With HSE06, we obtain for Sc2Te2S (C2/c) an energy relative to the composition-weighted average of Sc<sub>2</sub>S<sub>3</sub> and Sc<sub>2</sub>Te<sub>3</sub> in their C2/c forms of 64.09 meV/atom.